First-principles data

An O atom (bonded to 2 Si at 1.59 to 1.78 Å with an angle of 120°; 2.3 Å from the defect's centre; 5.8 Å into the amorphous SiO2 from the other interface) at interstitial H (charge -1; 6.0 Å into the amorphous SiO2 from the interface) in a stack of Si(111)–SiO2 interface was studied in r2SCAN ΔSCF on HSE06 geometries (remark: atoms' shifts narrowly missed their lab check; one small model of the interface), where its ΔBE (O 1s, same atom, with defect minus without) equals -2.54 eV. Within HSE06 ΔSCF, an O atom (bonded to 1 H at 0.97 Å and 2 In at 2.15 to 2.22 Å; bonded to the added H; 6.9 Å into the amorphous InGaZnO4 from the interface) at W on Ga's site with added H (charge +4; 6.7 Å into the amorphous InGaZnO4 from the interface) in a stack of amorphous Al2O3 on amorphous InGaZnO4 (remark: atoms' shifts narrowly missed their lab check; one small model of the interface; includes a wider rearrangement of the stack) is found to have a ΔBE (O 1s, same atom, with defect minus without) of 2.48 eV. Within HSE06 ΔSCF on r2SCAN+rVV10 geometries, an O atom (in C2H3O2; bonded to C, and to Zn of the surface; one of 2 alike) of reacted acetic acid (split into C2H3O2 (on Zn) and H (on F)) on fluorinated wurtzite ZnO(0001), with 5.6 bridging F per nm² (at a coverage of 0.92/nm²) (remark: not checked against measurements; the slab has an unscreened polarization field; other products may be lower) is found to have an O 1s binding energy shift relative to O bonded to C in gas-phase AcOH of -1.03 eV. An O atom (bonded to 3 Al at 1.73 to 1.82 Å; 2.8 Å from the defect's centre; 3.3 Å into the amorphous Al2O3 from the electrode's outer plane) at N on O's site (1.2 Å outside the electrode's outer plane) in a stack of sandwich of non-crystalline Al2O3 between tungsten (110) slabs enriched in oxygen by 6.2 atoms per nm² was studied in PBEsol ΔSCF on r2SCAN geometries (remark: atoms' shifts narrowly missed their lab check; one small model of the interface; the stack has a lower, rebuilt form), where its ΔBE (O 1s, same atom, with defect minus without) equals -0.19 eV, its initial-state term of ΔE_B(O 1s) relative to the same atom in the defect-free model equals -0.17 eV and its screening part of the defect-induced O 1s core-level shift (same atom, with vs. without the defect) equals -0.02 eV. An O atom (of a hydroxyl; neighbours In at 2.22 Å (which has 6 O), In at 2.26 Å (6 O), Zn at 2.29 Å (5 O); H at 0.973 Å; 0.97 Å from the defect) at interstitial H (charge +1; as a hydroxyl; nearest metals Zn at 2.3 Å, Zn at 2.5 Å, In at 2.7 Å, In at 2.7 Å and In at 2.7 Å) in amorphous indium-zinc oxide (1:2 In:Zn) was studied in r2SCAN ΔSCF (remark: a learned potential made the glass; without the cell's charged background, about 0.2 eV higher per unit of positive charge), where its O 1s BE shift vs. mean O BE of the defect-free film equals 1.40 eV. The O_N-Hf_Al complex in aluminum nitride AlN (charge 0, atom: O with 3 Al at 1.79 to 2.03 Å and 1 Hf at 2.11 Å, part of the defect) was studied in HSE06 ΔSCF on r2SCAN geometries (remark: such values missed their lab check), where its O 1s core-level shift with respect to O_N in the +1 charge state equals -2.24 eV. Within PBEsol ΔSCF on HSE06 geometries, an O atom (bonded to 2 Si at 1.59 to 1.74 Å with an angle of 128°; 2.2 Å from the defect's centre; 4.0 Å into the amorphous SiO2 from the interface) at interstitial H (charge -1; 3.5 Å into the amorphous SiO2 from the interface) in a stack of SiO2 (nitrided) on SiC (4H polytype, (11-20) plane) (remark: atoms' shifts narrowly missed their lab check; one small model of the interface) is found to have a ΔBE (O 1s, same atom, with defect minus without) of -2.31 eV, an initial-state term of ΔE_B(O 1s) relative to the same atom in the defect-free model of -2.11 eV and a screening part of the defect-induced O 1s core-level shift (same atom, with vs. without the defect) of -0.20 eV. An O atom (bonded to 3 Hf at 2.01 to 2.04 Å; 2.2 Å from the defect's centre; 1.3 Å into the amorphous HfO2 from the SiO2/HfO2 interface nearest the channel's upper face) at an O vacancy (charge 0; 0.6 Å into the amorphous SiO2 from the SiO2/HfO2 interface nearest the channel's upper face) in a stack of HfO2 on SiO2/Si(110) was studied in HSE06 ΔSCF (remark: atoms' shifts narrowly missed their lab check; one small model of the interface), where its ΔBE (O 1s, same atom, with defect minus without) equals 0.25 eV.